Computed values

At the r2SCAN+rVV10//rev-vdW-DF2 level, Ir(111) with adsorbed N2H4 (remark: the same calculation in rev-vdW-DF2 missed its lab check on binding energies) shows a harmonic free energy of adsorption at 10 Pa and 200 °C of -0.68 eV, a harmonic free energy of adsorption at 10 Pa and 300 °C of -0.42 eV and a harmonic free energy of adsorption at 10 Pa and 400 °C of -0.16 eV.
At the optB88-vdW//rev-vdW-DF2 level, H2 adsorbed on Mo/Si-terminated tetragonal MoSi2(110) (remark: the same calculation in rev-vdW-DF2 missed its lab check on binding energies) shows a harmonic free energy of adsorption at 10 Pa and 200 °C of 0.42 eV, a harmonic free energy of adsorption at 10 Pa and 300 °C of 0.62 eV and a harmonic free energy of adsorption at 10 Pa and 400 °C of 0.81 eV.
According to rev-vdW-DF2, cyclo[CH2CH2CH2CH2CH2](ads) on RuAl(100), Al-terminated (remark: this method missed its lab check on binding energies) has a harmonic free energy of adsorption at 10 Pa and 200 °C of 0.71 eV, a harmonic free energy of adsorption at 10 Pa and 300 °C of 0.94 eV and a harmonic free energy of adsorption at 10 Pa and 400 °C of 1.17 eV.
At the RPBE//rev-vdW-DF2 level, BH3_ads on cobalt (0001) (remark: the same calculation in rev-vdW-DF2 missed its lab check on binding energies) shows a harmonic free energy of adsorption at 10 Pa and 200 °C of -0.48 eV, a harmonic free energy of adsorption at 10 Pa and 300 °C of -0.23 eV and a harmonic free energy of adsorption at 10 Pa and 400 °C of 0.02 eV.